DFT results

crystal  case  functional  remark  passivation reaction energy (negative if exothermic) exchanging atoms with α-rhombohedral B and Ge (Fermi level at mid-gap of Si0.25Ge0.75) [eV]
a Ge dangling bond (backed by two Ge and one Si) with B in place of the Ge near the interface of SiO2 on relaxed Si0.25Ge0.75(001)  0.5 Å into the Si0.25Ge0.75 from interface 2  HISS  one site in one model; not checked against measurements  1.00